| compound | functional | Eth for electron-initiated impact ionization [eV] |
|---|---|---|
| Al2Ga2As3P (1.4 µm, 1e15 cm⁻³ doping) | golden-rule ionisation rates on PBE orbitals with energies matched to HSE06 | 3.31 |
| 0.5 µm of In4AsP3, doped to 1e15 cm⁻³ | golden-rule ionisation rates on PBE orbitals with energies matched to HSE06 | 3.53 |
| AlGa2InAs4 (0.5 µm, 1e15 cm⁻³ doping) | golden-rule ionisation rates on PBE orbitals with energies matched to HSE06 | 3.15 |
| 1 µm of Al3GaAs4, doped to 1e15 cm⁻³ | golden-rule ionisation rates on PBE orbitals with energies matched to HSE06 | 3.50 |